{"formula": "AgCd₂InS₄", "sg": "Cm, No. 8", "xc": "r2SCAN+rVV10", "elastic constant (C11) [GPa]": 81.5, "elastic constant (C12) [GPa]": 46.8, "elastic constant (C13) [GPa]": 49.2, "elastic constant (C22) [GPa]": 82.5, "elastic constant (C23) [GPa]": 50.7, "elastic constant (C33) [GPa]": 77.7}
{"formula": "AsZr₂", "sg": "P6̄2m, No. 189", "xc": "r2SCAN", "interband ε2 (0.5 eV)": 45, "interband ε2 (0.75 eV)": 33, "interband ε2 (1 eV)": 33, "interband ε2 (1.25 eV)": 37, "interband ε2 (1.5 eV)": 38, "interband ε2 (2 eV)": 26}
{"formula": "As₂O₇Ti", "sg": "P2₁/c, No. 14", "xc": "r2SCAN", "energy above hull [meV/atom]": 0.0, "cohesive energy [eV/atom]": 4.93, "density [g/cm³]": 3.75}
{"formula": "PbUO4", "sg": "C2/c", "xc": "r2SCAN shifted to the HSE06 gap + spin-orbit coupling", "refractive index at long wavelengths": 2.21, "electronic permittivity": 4.89, "refractive index at 589 nm": 2.29, "birefringence at long wavelengths": 0.151, "birefringence at 589 nm": 0.157, "Abbe number": 20}
{"formula": "Ca2AgAuP2", "sg": "P-6m2", "xc": "r2SCAN", "states at the Fermi level per eV per atom of its element (Ca 3d)": 0.004, "states at the Fermi level per eV per atom of its element (Ag 4d)": 0.004, "states at the Fermi level per eV per atom of its element (Au 5d)": 0.008, "states at the Fermi level per eV per atom of its element (P 3p)": 0.020}
{"formula": "AsNSbSr₄", "sg": "Cmcm, No. 63", "case": "antimony-121 Mössbauer spectra", "xc": "r2SCAN+rVV10", "isomer shift against InSb (Sb) [mm/s]": 1.35, "quadrupole coupling (Sb) [mm/s]": 0.93, "field gradient Vzz (Sb) [×10²¹ V/m²]": -2.13, "field gradient's asymmetry (Sb)": 0.35}
{"formula": "LaCeN2I", "sg": "P21/m", "xc": "r2SCAN+rVV10 shifted to the HSE06 gap", "refractive index at 589 nm (nearly perpendicular to the bc plane)": 2.40, "refractive index at 589 nm (along b)": 2.66, "refractive index at 589 nm (at 4° from c)": 2.67}
{"formula": "Cu₅Pd₄Pt", "sg": "P4/mmm, No. 123", "xc": "r2SCAN", "absorption of a small sphere in water (400 to 700 nm) [μm²/μm³]": 19, "absorption of a small sphere in water (700 to 1350 nm) [μm²/μm³]": 5.5}